DFT results

[PBEsol on r2SCAN+rVV10 geometries] (0001)-oriented wurtzite Al₀.₆₇Sc₀.₃₃N between shorted (110)-oriented molybdenum electrodes, 8 cation planes thick, ordered alloy with zigzag chains of the rarer cation, bcc Mo strained to fit the film, abrupt single-domain model, with Ru in place of the metal of the electrode's first plane at its top interface, polarized away from the top interface (remark: the same calculation in HSE06 missed its lab check; an electrode reconstructed): n-type Schottky barrier with polarisation pointing away from the interface = 1.29 eV, Φn (P pointing toward the interface) = 1.09 eV, hole barrier height for polarization directed away from the interface = 1.47 eV, p-type Schottky barrier with polarisation pointing towards the interface = 1.67 eV
[spin-polarized r2SCAN+rVV10 on geometries relaxed without spin] ferroelectric o-phase (Pca21) Hf₀.₅Zr₀.₅O₂ (001) layer between two grounded Ti-terminated TiN (111) contacts, ordered-alloy film 8 cation planes thick, rock-salt TiN strained to match it, abrupt single-domain model, polarization from the cubic fluorite reference, top interface with Nb taking the metal sites of the electrode's first plane, P pointing away from the top interface (remark: the same calculation in HSE06 missed its lab check; the film became distorted at an interface): n-type Schottky barrier with polarisation pointing away from the interface = 1.00 eV, Φn (P pointing toward the interface) = 0.39 eV, hole barrier height for polarization directed away from the interface = 3.58 eV, p-type Schottky barrier with polarisation pointing towards the interface = 4.19 eV
[PBEsol with a finer k-mesh on r2SCAN+rVV10 geometries] a shorted capacitor of wurtzite Al0.86Sc0.14N (0001) between N-ended VN(111) electrodes, 8 cation planes thick, ordered alloy with zigzag chains of the rarer cation, rock-salt VN strained to fit the film, abrupt single-domain model (remark: the same calculation in HSE06 missed its lab check; an electrode reconstructed): n-type Schottky barrier with polarisation pointing away from the interface = 2.40 eV, Φn (P pointing toward the interface) = 2.53 eV, hole barrier height for polarization directed away from the interface = 0.99 eV, p-type Schottky barrier with polarisation pointing towards the interface = 0.86 eV
[HSE06 band edges on the r2SCAN+rVV10 line-up] orthorhombic (Pca2_1) Hf₀.₅Zr₀.₅O₂(001) ferroelectric capacitor with Mo(110) electrodes at zero bias, 8 cation planes thick, ordered alloy, bcc Mo strained to fit the film, single domain, polarization counted from cubic fluorite, with In in place of all the outermost cations and 1/2 O removed for each outermost cation at its top interface, polarized away from the top interface (remark: this method missed its lab check; an interface reacted): n-type Schottky barrier with polarisation pointing away from the interface = 3.74 eV, Φn (P pointing toward the interface) = 1.83 eV, hole barrier height for polarization directed away from the interface = 1.90 eV, p-type Schottky barrier with polarisation pointing towards the interface = 3.81 eV
[LDA on r2SCAN+rVV10 geometries] polar orthorhombic Hf₀.₅Zr₀.₅O₂(111) thin film (space group Pca2_1) with platinum (111) top and bottom electrodes shorted together, 6 cation planes thick, ordered alloy, fcc Pt strained to fit the film, abrupt single-domain model, polarization counted from cubic fluorite, with Nb in place of all the outermost cations and 1/2 O added for each outermost cation at its top interface, polarized toward the top interface (remark: the same calculation in HSE06 missed its lab check; an electrode reconstructed; rough, as the potential in the film isn't linear; the film became distorted at an interface): n-type Schottky barrier with polarisation pointing away from the interface = 2.12 eV, Φn (P pointing toward the interface) = 1.65 eV, hole barrier height for polarization directed away from the interface = 1.89 eV, p-type Schottky barrier with polarisation pointing towards the interface = 2.37 eV
[HSE06 band edges on the r2SCAN+rVV10 line-up] tetragonal P4mm BaTiO₃ (001) grown on a SrO-terminated SrRuO₃(001) bottom electrode and capped with an Al(001) top electrode, in short circuit, film 17 cation planes thick, TiO₂-terminated, cubic perovskite SrRuO₃ and fcc Al both strained to fit the film, abrupt interfaces and a single domain, polarized downward (remark: this method missed its lab check; an electrode reconstructed; sensitive to spin; carriers spilled into the film in r2SCAN+rVV10, so barriers and fields reflect a pinned band edge, not the interface): n-type Schottky barrier with polarisation pointing away from the interface = 0.10 eV, Φn (P pointing toward the interface) = 0.50 eV, hole barrier height for polarization directed away from the interface = 3.24 eV, p-type Schottky barrier with polarisation pointing towards the interface = 2.84 eV
[PBEsol with a finer k-mesh on r2SCAN+rVV10 geometries] a shorted capacitor of wurtzite Al0.67Sc0.33N (0001) between Pd(001) electrodes, 8 cation planes thick, ordered alloy with zigzag chains of the rarer cation, fcc Pd strained to fit the film, abrupt single-domain model (remark: the same calculation in HSE06 missed its lab check; the electrode is strained by up to 6.7%; an electrode reconstructed): n-type Schottky barrier with polarisation pointing away from the interface = 1.69 eV, Φn (P pointing toward the interface) = 1.20 eV, hole barrier height for polarization directed away from the interface = 0.95 eV, p-type Schottky barrier with polarisation pointing towards the interface = 1.45 eV
[HSE06 band edges on the r2SCAN+rVV10 line-up] short-circuited Co/wz-Al₀.₆₇Sc₀.₃₃N/Co heterostructure with all layers (0001)-oriented, ordered-alloy slab of 8 cation planes, minority cations forming zigzag chains, hcp Co strained to be commensurate with the slab, abrupt single-domain approximation (remark: this method missed its lab check; an electrode reconstructed): n-type Schottky barrier with polarisation pointing away from the interface = 1.78 eV, Φn (P pointing toward the interface) = 1.90 eV, hole barrier height for polarization directed away from the interface = 2.44 eV, p-type Schottky barrier with polarisation pointing towards the interface = 2.32 eV
[LDA on r2SCAN+rVV10 geometries] a shorted capacitor of wurtzite ZnO (0001) between Zr-ended ZrN(111) electrodes, 8 cation planes thick, rock-salt ZrN strained to fit the film, single domain (remark: the same calculation in HSE06 missed its lab check; an interface reacted; sensitive to the k-mesh; a band edge is near the Fermi level in r2SCAN+rVV10, so carriers may spill into the film): n-type Schottky barrier with polarisation pointing away from the interface = -0.40 eV, Φn (P pointing toward the interface) = -0.41 eV, hole barrier height for polarization directed away from the interface = 1.16 eV, p-type Schottky barrier with polarisation pointing towards the interface = 1.17 eV
[RPBE on r2SCAN+rVV10 geometries] shorted wurtzite-Al₀.₆₇Sc₀.₃₃N (0001) capacitor with Pt(111) as the lower and W(110) as the upper electrode, 8 cation planes thick, ordered alloy with zigzag chains of the rarer cation, fcc Pt and bcc W strained to fit the film, abrupt single-domain model, polarized away from the top interface (remark: the same calculation in HSE06 missed its lab check; an electrode reconstructed): n-type Schottky barrier with polarisation pointing away from the interface = 0.88 eV, Φn (P pointing toward the interface) = 2.00 eV, hole barrier height for polarization directed away from the interface = 2.18 eV, p-type Schottky barrier with polarisation pointing towards the interface = 1.06 eV
[PBEsol with a finer k-mesh on r2SCAN+rVV10 geometries] zero-bias junction of w-Al₀.₆₇Sc₀.₃₃N(0001) with Ti-terminated TiN(111) on both sides, 8 cation planes thick, ordered alloy with zigzag chains of the rarer cation, rock-salt TiN strained to fit the film, single domain, with Al in place of the metal of the electrode's first plane at its top interface, polarized away from the top interface (remark: the same calculation in HSE06 missed its lab check; the electrode is strained by up to 5.6%; an interface reacted): n-type Schottky barrier with polarisation pointing away from the interface = 0.37 eV, Φn (P pointing toward the interface) = 1.45 eV, hole barrier height for polarization directed away from the interface = 2.44 eV, p-type Schottky barrier with polarisation pointing towards the interface = 1.36 eV
[PBEsol on r2SCAN+rVV10 geometries] a shorted capacitor of polar (Pca21) Hf0.5Zr0.5O2 (001) between RuAl(110) electrodes, 8 cation planes thick, ordered alloy, CsCl-type RuAl strained to fit the film, abrupt single-domain model, polarization counted from cubic fluorite, with 1/2 N added for each outermost cation at its top interface, polarized toward the top interface (remark: the same calculation in HSE06 missed its lab check): n-type Schottky barrier with polarisation pointing away from the interface = 1.39 eV, Φn (P pointing toward the interface) = 1.23 eV, hole barrier height for polarization directed away from the interface = 2.66 eV, p-type Schottky barrier with polarisation pointing towards the interface = 2.82 eV
[PBEsol with a finer k-mesh on r2SCAN+rVV10 geometries] orthorhombic (Pca2_1) HfO₂(001) ferroelectric capacitor with W(110) electrodes at zero bias, 8 cation planes thick, bcc W strained to fit the film, abrupt single-domain model, polarization counted from cubic fluorite, with 1/2 O added for each outermost cation at its top interface, polarized toward the top interface (remark: the same calculation in HSE06 missed its lab check): n-type Schottky barrier with polarisation pointing away from the interface = 1.57 eV, Φn (P pointing toward the interface) = 1.87 eV, hole barrier height for polarization directed away from the interface = 2.82 eV, p-type Schottky barrier with polarisation pointing towards the interface = 2.52 eV
[RPBE on r2SCAN+rVV10 geometries] a shorted capacitor of polar (Pca21) Hf0.5Zr0.5O2 (001) between O-ended IrO2(100) electrodes, 8 cation planes thick, ordered alloy, rutile IrO2 strained to fit the film, abrupt single-domain model, polarization counted from cubic fluorite, with 1/2 O added and 1/2 H added for each outermost cation at its top interface, polarized toward the top interface (remark: the same calculation in HSE06 missed its lab check; sensitive to spin): n-type Schottky barrier with polarisation pointing away from the interface = 3.21 eV, Φn (P pointing toward the interface) = 3.33 eV, hole barrier height for polarization directed away from the interface = 0.97 eV, p-type Schottky barrier with polarisation pointing towards the interface = 0.84 eV
[PBEsol on r2SCAN+rVV10 geometries] orthorhombic (Pca2_1) ZrO₂(001) ferroelectric capacitor with Mo(110) electrodes at zero bias, 8 cation planes thick, bcc Mo strained to fit the film, abrupt single-domain model, polarization counted from cubic fluorite, with 1/2 O added and 1/2 H added for each outermost cation at its top interface, polarized toward the top interface (remark: the same calculation in HSE06 missed its lab check): n-type Schottky barrier with polarisation pointing away from the interface = 1.18 eV, Φn (P pointing toward the interface) = 1.12 eV, hole barrier height for polarization directed away from the interface = 2.66 eV, p-type Schottky barrier with polarisation pointing towards the interface = 2.72 eV
[r2SCAN+rVV10] short-circuited SrRuO₃/PbTiO₃/SrRuO₃ (001) capacitor with a tetragonal P4mm film and SrO-terminated electrodes, 17 cation planes thick, ending in TiO2, cubic perovskite SrRuO3 strained to fit the film, abrupt single-domain model, with Nb in place of all the outermost cations at its top interface, polarized away from the top interface, reached by spontaneous reversal from the opposite polarity (remark: the same calculation in HSE06 missed its lab check; sensitive to the k-mesh; carriers spilled into the film in r2SCAN+rVV10, so barriers and fields reflect a pinned band edge, not the interface; electrons in the film probably pin an interface's barrier): n-type Schottky barrier with polarisation pointing away from the interface = 0.30 eV, Φn (P pointing toward the interface) = -0.31 eV, hole barrier height for polarization directed away from the interface = 1.70 eV, p-type Schottky barrier with polarisation pointing towards the interface = 2.32 eV